First-principles data

| formula | symmetry | method | partial charge on gold from Bader analysis [e] |
|---|---|---|---|
| Au1 Hf1 In1 | F-43m | r2SCAN | -1.93 |
| half-Heusler ScAuSn | F-43m | r2SCAN | -1.66 |
| Au1 Bi1 Na2 | Cmcm | r2SCAN | -0.71 |